Simulation summary

When Bi2NiO6 (#136) is calculated with r²SCAN+rVV10, the average DOS within approximately ±0.4 eV of the Fermi level is 0.292 states/eV per atom, the spin polarization ratio near the Fermi energy is -5.86 % and the maximum local spin moment is 1.609 Bohr magnetons.